crystal	space group	system	method	remark	result
the transition state of the gas-phase silylation Ni(EtCp)2 + SiH4 → Ni(EtCp)(SiH3) + EtCpH	-	triplet path; EtCpH: 1-ethylcyclopentadiene	ωB97X-D3(BJ)	-	forming H–C bond length 1.47 Å; Mayer bond order of the forming H-C bond 0.43
ZnInGaO$_4$ (IGZO)	R3m, rhombohedral	Sr on the Ga site (Sr$_{\mathrm{Ga}}$), modeled as ordered, q = -1 defects at 1E20/cm³, no phonon scattering by electrons or holes	PBEsol (partly with r2SCAN force constants) + T-matrix and Boltzmann transport	the same calculation in r2SCAN missed its lab check on dopants that give free carriers; the defect's scattering is probably a little low; the real, disordered material conducts heat much less well	average inverse relaxation time for phonon-defect scattering at 0.5 THz 0.031 ns⁻¹; average inverse relaxation time for phonon-defect scattering at 1 THz 0.65 ns⁻¹; average inverse relaxation time for phonon-defect scattering at 1.5 THz 6.2 ns⁻¹; average inverse relaxation time for phonon-defect scattering at 2 THz 160 ns⁻¹; average inverse relaxation time for phonon-defect scattering at 3 THz 67 ns⁻¹; average inverse relaxation time for phonon-defect scattering at 4 THz 71 ns⁻¹
Si (elemental silicon)	Fd-3m, cubic	Hf interstitial at the perfect 60° dislocation, Burgers vector 1/2⟨110⟩, line along ⟨110⟩, glide plane (111), core structure: glide set, with a 5/7 ring and its core atoms paired along the line, one defect per 15.4 Å of line	r2SCAN	-	distance between hafnium and its closest atom in the bulk, charge +1 2.51 Å; Löwdin charge of Hf in the bulk, charge state +1 0.06 e; Hirshfeld-projected atomic moment of hafnium in the bulk for defect charge +1 0.80 μ_B
hexagonal lanthanum sesquioxide	P-3m1, trigonal	Cr on the La site (Cr$_{\mathrm{La}}$), net spin moment: 5 μB for charge -2, 4 μB for charge -3	r2SCAN	one charge is never the lowest (negative U); the spin is unsure; it has rearranged away from the named sites; from an extrapolated curve; such values missed their lab check	energy released on relaxing charge state -3 from the equilibrium geometry of charge state -2 to its own 0.97 eV